Computed values

Within DFT-LDA, TeMo3O12 in #6 is found to have a calculated Eg of 0.00 eV.